{"compound": "AuGe4Te5", "space_group": "I4/mmm", "method": "r²SCAN+rVV10", "CIE L*": 91, "colour parameter a*": 1, "CIELAB b*": 0.00, "C* value in CIELAB color space": 1}
{"compound": "orthorhombic Sn3Ir2Y3", "space_group": "Cmcm, No. 63", "method": "r²SCAN", "electron occupation of the 4d subshell per yttrium atom": 2.0, "mean energy of the filled yttrium 4d states measured from the Fermi level [eV]": -2.26, "electron occupation of the 5d subshell per iridium atom": 8.2, "mean energy of the filled iridium 5d states measured from the Fermi level [eV]": -2.50, "electron occupation of the 5s subshell per tin atom": 1.3, "mean energy of the filled tin 5s states measured from the Fermi level [eV]": -7.90}